Computed values

1. gaseous Ga(allyl)3, name: tris(allyl)gallium: binary-encounter-Bethe (BEB) theory on Hartree-Fock orbitals with an ωB97M-V threshold (remark: not checked against measurements) maximum total electron-impact ionization cross section 25.2 Å², electron kinetic energy at the ionisation cross-section peak (E_peak) 73 eV
2. HF(ads) on Ir(111): r2SCAN+rVV10//rev-vdW-DF2 (remark: the same calculation in rev-vdW-DF2 missed its lab check) E_ads (negative if bound) -0.22 eV
3. dissociation Al(C2H5)(acac)* → Al(C2H5)* + acac* on the Al/Rh-terminated RhAl(110) surface, acac: acetylacetonate: r2SCAN+rVV10//rev-vdW-DF2 (remark: the same calculation in rev-vdW-DF2 missed its lab check; the surface itself rearranges; DFT didn't follow the whole path) activation energy (Ea) relative to the adsorbed reactant state 1.42 eV
4. ZrO2:(Y,Nb) in the polar Pca2₁ phase, on 3.12% and 3.12% of cation sites respectively, zero stress, single Zr30YNbO64 SQS, homogeneous polarization switching via Pbcm, O ions crossing the cation planes: r2SCAN+rVV10 average anion displacement relative to the cations 0.699 Å, Z* of an anion averaged over its travel -2.02 e